Computed values

When Ca4Rb3CsAs2Sb2 (space group I4mm, #107) is calculated with r2SCAN+SOC, the ΔE_mix vs. P4mm Cs2Ca2AsSb and P4mm Rb2Ca2AsSb is 1.932 meV per atom.